DFT results

formula	symmetry	case	theory	result
V4FeW3	Im-3m	-	AM05	electronic density of states near the Fermi level (within about 0.2 eV) 0.544 states/eV per atom
Cd4LaY	F-43m	in the Mg4LaY lattice	mBEEF	electronic density of states near the Fermi level (within about 0.2 eV) 0.740 states/eV per atom
Zn2Ge2Bi3As	C2	-	LAK	electronic density of states near the Fermi level (within about 0.2 eV) 0.032 states/eV per atom
HfZrCSb	P63mc	-	r²SCAN+rVV10	electronic density of states near the Fermi level (within about 0.2 eV) 0.465 states/eV per atom
TiSn	P6/mmm	-	WC	electronic density of states near the Fermi level (within about 0.2 eV) 1.119 states/eV per atom; spin polarization P close to the Fermi level -11.97 %; largest atomic spin magnetic moment 0.109 μ_B
TaGaP	P4/nmm	-	HSE03	electronic density of states near the Fermi level (within about 0.2 eV) 0.321 states/eV per atom
TiNbZn6	P4/mmm	-	optB86b-vdW	electronic density of states near the Fermi level (within about 0.2 eV) 0.577 states/eV per atom
MgRh2In	Fm-3m	in the MgNi2In lattice	r²SCAN+rVV10	electronic density of states near the Fermi level (within about 0.2 eV) 0.281 states/eV per atom; Fermi velocity averaged over the Fermi surface 7.974 10⁵ m/s; direction-averaged Drude plasma frequency 5.996 eV; ⟨ρλ⟩ (orientational average) 11.87 10⁻¹⁶ Ω m²